With DD-r2SCAN, we obtain for Ta on Hf's site in monoclinic HfO2 (P21/c) (net spin 1 μB at charge 0 and 2 μB at charge -1) (remark: such values missed their lab check) a relaxation energy (charge 0, from the geometry of charge -1) of 0.90 eV, a Huang Rhys factor (charge 0, from the geometry of charge -1) of 16, an effective phonon energy (charge 0, along the 0/-1 configuration coordinate) of 48 meV, a relaxation energy (charge -1, from the geometry of charge 0) of 0.83 eV, a Huang Rhys factor (charge -1, from the geometry of charge 0) of 15 and an effective phonon energy (charge -1, along the 0/-1 configuration coordinate) of 46 meV.